DFT results

[DFT (PBEsol)] 3-atom Nb nanocluster on a single-layer 1T-PtSe₂ nanosheet, lowest form found, unreacted with the surface (remark: the same calculation in r2SCAN+rVV10 missed its lab check; an atom lies within the surface; includes the cost of undoing the adatoms' reaction with the surface; includes a reaction with the surface; rests on an intact structure that is metastable against reacting with the surface): average adatom–adatom binding energy per atom of the cluster, isolated-adatom reference (positive = attractive) = -1.37 eV
[DFT (PBEsol)] indium cluster (n = 3) on a bare RuO₂(110) substrate, lowest form found, unreacted with the surface (remark: the same calculation in r2SCAN+rVV10 missed its lab check; the slab's magnetism may be an artefact): average adatom–adatom binding energy per atom of the cluster, isolated-adatom reference (positive = attractive) = -0.02 eV, energy required to detach a single atom from the cluster onto the bare surface as an isolated adatom = -0.10 eV, mean adsorption energy per atom relative to free atoms (positive = exothermic) = 3.06 eV
[r2SCAN+rVV10] Mg ad-cluster of 5 atoms on Al(111), lowest form found, unreacted with the surface (remark: this method missed its lab check): average adatom–adatom binding energy per atom of the cluster, isolated-adatom reference (positive = attractive) = 0.33 eV, energy required to detach a single atom from the cluster onto the bare surface as an isolated adatom = 0.43 eV, per-atom energy with the bulk metal as zero = 0.26 eV, mean adsorption energy per atom relative to free atoms (positive = exothermic) = 1.56 eV, splitting energy into 3-atom + 2-atom adsorbed clusters = 0.61 eV
[rev-vdW-DF2] Pd 4-atom cluster on α-cristobalite SiO₂(101) with 4.9 F per square nanometre, lowest form found, unreacted with the surface (remark: the same calculation in r2SCAN+rVV10 missed its lab check; an atom lies within the surface): average adatom–adatom binding energy per atom of the cluster, isolated-adatom reference (positive = attractive) = 1.24 eV, energy required to detach a single atom from the cluster onto the bare surface as an isolated adatom = 2.34 eV
[DFT (PBEsol)] 2-atom Nb nanocluster on a single-layer 1T-HfS₂ nanosheet, lowest form found, unreacted with the surface (remark: the same calculation in r2SCAN+rVV10 missed its lab check): average adatom–adatom binding energy per atom of the cluster, isolated-adatom reference (positive = attractive) = -0.07 eV, energy required to detach a single atom from the cluster onto the bare surface as an isolated adatom = -0.13 eV, per-atom energy with the bulk metal as zero = 1.98 eV
[r2SCAN+rVV10] W_5 on clean hexagonal La₂O₃(0001), lowest form found, unreacted with the surface (remark: this method missed its lab check): average adatom–adatom binding energy per atom of the cluster, isolated-adatom reference (positive = attractive) = 2.96 eV, energy required to detach a single atom from the cluster onto the bare surface as an isolated adatom = 3.87 eV, per-atom energy with the bulk metal as zero = 3.21 eV, mean adsorption energy per atom relative to free atoms (positive = exothermic) = 5.14 eV, splitting energy into 3-atom + 2-atom adsorbed clusters = 4.56 eV
[r2SCAN+rVV10] magnesium cluster (n = 2) on a bare NiAl(110) substrate, lowest form found, unreacted with the surface (remark: this method missed its lab check): average adatom–adatom binding energy per atom of the cluster, isolated-adatom reference (positive = attractive) = -0.03 eV, energy required to detach a single atom from the cluster onto the bare surface as an isolated adatom = -0.06 eV, per-atom energy with the bulk metal as zero = -0.20 eV, mean adsorption energy per atom relative to free atoms (positive = exothermic) = 2.02 eV
[DFT (PBEsol)] rhenium cluster (n = 2) on a bare GaN(101̄0) substrate, lowest form found, unreacted with the surface (remark: the same calculation in r2SCAN+rVV10 missed its lab check; rests on an intact structure that is metastable against reacting with the surface): average adatom–adatom binding energy per atom of the cluster, isolated-adatom reference (positive = attractive) = 1.12 eV, energy required to detach a single atom from the cluster onto the bare surface as an isolated adatom = 2.23 eV, per-atom energy with the bulk metal as zero = 3.67 eV, mean adsorption energy per atom relative to free atoms (positive = exothermic) = 5.12 eV
[r2SCAN+rVV10] 5-atom Cu cluster on clean Ge(100), p(2×2) asymmetric-dimer reconstruction, lowest form found, unreacted with the surface (remark: this method missed its lab check; an atom lies within the surface; may include a change of the surface itself; includes the cost of raising sunken adatoms to the surface; rests on an intact structure that is metastable against reacting with the surface): average adatom–adatom binding energy per atom of the cluster, isolated-adatom reference (positive = attractive) = -0.05 eV
[DFT (PBEsol)] 3-atom Zn cluster on bare distorted cubic TaN(100), lowest form found, unreacted with the surface (remark: the same calculation in r2SCAN+rVV10 missed its lab check; a soft, vacancy-free slab, unlike the real crystal): average adatom–adatom binding energy per atom of the cluster, isolated-adatom reference (positive = attractive) = 0.32 eV, energy required to detach a single atom from the cluster onto the bare surface as an isolated adatom = 0.49 eV, per-atom energy with the bulk metal as zero = 0.57 eV, mean adsorption energy per atom relative to free atoms (positive = exothermic) = 1.01 eV
[rev-vdW-DF2] 2-atom Mo cluster on clean Si(100), p(2×2) asymmetric-dimer reconstruction, lowest form found, unreacted with the surface (remark: the same calculation in r2SCAN+rVV10 missed its lab check; may include a change of the surface itself; the intact adatom is only metastable; rests on an intact structure that is metastable against reacting with the surface): average adatom–adatom binding energy per atom of the cluster, isolated-adatom reference (positive = attractive) = 0.12 eV, energy required to detach a single atom from the cluster onto the bare surface as an isolated adatom = 0.24 eV
[r2SCAN+rVV10] palladium cluster (n = 5) on a bare ZrN(100) substrate, lowest form found, unreacted with the surface (remark: this method missed its lab check; the program warned about an electronic state): average adatom–adatom binding energy per atom of the cluster, isolated-adatom reference (positive = attractive) = 0.52 eV, energy required to detach a single atom from the cluster onto the bare surface as an isolated adatom = 0.91 eV, mean adsorption energy per atom relative to free atoms (positive = exothermic) = 3.99 eV, splitting energy into 3-atom + 2-atom adsorbed clusters = 1.19 eV